compound, symmetry, functional, result
HfCuAg, P4/nmm, r2SCAN, average interband contribution to Im(ε) in the 800–2500 nm range 25
Nb6PtSn, Pm-3, r2SCAN, Sn 5p electron count per atom (filled states) 2.8; band center ε_5p − EF of occupied Sn states -3.63 eV